First-principles data

Within r²SCAN, Cs4Zn2SnSi (space group Amm2) is found to have a lowest zone-centre optic mode frequency (negative when imaginary) of 30.59 cm⁻¹.

ordered In0.2Ga0.8Sb (space group #160) (at 6 GPa) was studied in HSE12s, where its calculated minimum direct energy gap equals 0.896 eV.

Within WC, N3TaV2 (space group #123) (lattice parameters set to TaNb2N3 values) is found to have an electronic density of states near the Fermi level (within about 0.2 eV) of 0.994 states/eV per atom, a spin polarisation near the Fermi level of -4.39 % and a maximum spin magnetic moment on a single atom of 0.233 μB.

Within PBEsol+SOC, Al2Co3V (space group #123) (uniaxial strain ε = +2.4% along [001]) is found to have a magnetization M of 0.32 μ_B/atom.

Ga2MgN4Pb (space group #121) was studied in GGA-PBEsol, where its formation energy from the elements equals -0.26 eV per atom.

ordered Ba0.75Sr0.25O2 (space group #71) was studied in r²SCAN, where its total (electronic + ionic) dielectric constant equals 15.8.

Within PET-OMAD-S (machine-learned potential), As4CdGa4S (space group #160) is found to have a Tr(κL)/3 at 300 K of 13.43 W/mK, a lattice thermal conductivity perpendicular to the c axis at 300 K of 15.47 W/mK, a lattice thermal conductivity κL along c at 300 K of 9.358 W/mK and an average lattice thermal conductivity of the isotopically pure crystal at 300 K of 13.70 W/mK.

Within r²SCAN, AuHfPdPt (space group #22) is found to have an electronic density of states near the Fermi level (within about 0.4 eV) of 0.281 states/eV per atom, a frequency of the highest optical mode at Γ in the computed cell of 181.0 cm⁻¹ and an energy relative to the composition-weighted average of HfPd2Au and HfPt2Au in their I4/mmm forms of -11.00 meV atom⁻¹.

AuInSTe (space group #9) was studied in BEEF-vdW, where its calculated minimum direct energy gap equals 1.939 eV.

Within MACE-MPA-0 (machine-learned potential), CoIr3 (space group P4/mmm) is found to have a frequency of the highest optical mode at Γ in the computed cell of 206.6 cm⁻¹.

BaBi2LaNi2 (space group #164) was studied in r²SCAN (remark: without LO-TO splitting), where its highest phonon wavenumber at q = 0 (without LO–TO splitting) equals 184 cm⁻¹.

Within r²SCAN, CrNa2S4Ti (space group #10) (lattice parameters set to Na2TiCrSe4 values) is found to have an average distance from each atom to its closest neighbor of 2.661 angstrom and an average distance from the S site to the atoms in its nearest-neighbour shell of 2.710 angstrom.

Within RS-DDH, cubic gallium mononitride (+3% (110) biaxial strain) is found to have a calculated minimum direct energy gap of 2.455 eV. In experiments on unstrained GaN (sphalerite, F-43m), the band gap is 3.27 eV.

Bi4La3Y (space group #65) (+4.5% [100]/[001] shear strain) was studied in r2SCAN+SOC, where its electronic density of states near the Fermi level (within about 0.2 eV) equals 0.140 states/eV per atom, its elastic strain energy equals 12.08 meV atom⁻¹ and its shear stress equals 2.443 GPa.

Ir4NiSi2 (space group #166) (+3% (0001) biaxial strain) was studied in PET-OMAD-S (machine-learned potential) (remark: without LO-TO splitting), where its highest phonon wavenumber at q = 0 (without LO–TO splitting) equals 380 cm⁻¹.

K2Rb2SeSO6 (space group P3m1) was studied in r²SCAN, where its average high-frequency dielectric constant equals 2.459, its direction-averaged n(0) equals 1.568 and its double refraction (ne − no) equals -0.037.

Within r²SCAN, Ga3AlP2Sb2 (space group R3m) (on the lattice of Ga3AlP2As2) is found to have an average distance from each atom to its closest neighbor of 2.364 angstrom and a ⟨dNN⟩ (Sb site, 4-fold coordination) of 2.489 angstrom.

Within GGA-PBEsol, CrMnTa2 (space group #123) is found to have a Debye characteristic temperature from elastic data of 363.7 K.

ScSr2 (space group #166) was studied in HSE, where its Debye characteristic temperature from elastic data equals 140.8 K.

BaInMgPt2 (space group #119) was studied in GGA-PBEsol, where its electronic density of states near the Fermi level (within about 0.2 eV) equals 0.475 states/eV per atom, its arithmetic mean of the Voigt and Reuss shear moduli equals 24.10 GPa, its polycrystalline Young's modulus (Hill) equals 65.72 GPa, its c11 equals 104.0 GPa, its c12 equals 54.88 GPa and its c13 equals 71.94 GPa.

AlB4P5 (space group R3m) was studied in TM, where its electronic density of states near the Fermi level (within about 0.2 eV) equals 0.120 states/eV per atom.

aluminum orthoniobate (space group #65) was studied in SCAN+rVV10, where its me* equals 0.91 m0.

Within GAM, PtS2Se4V2 (space group #156) is found to have a calculated band gap of 0.00 eV.

Within GGA-PBEsol, BGaNP (space group #156) (at 8 GPa) (remark: without LO-TO splitting) is found to have a highest phonon wavenumber at q = 0 (without LO–TO splitting) of 927 cm⁻¹.